Computed values

## HfPtO₄ in Cmmm, No. 65, relaxed from Cmmm
MS-PBEl results
remark: doubtful: it includes the strain energy of another functional's geometry
energy relative to the I41md structure: -17.40 meV/atom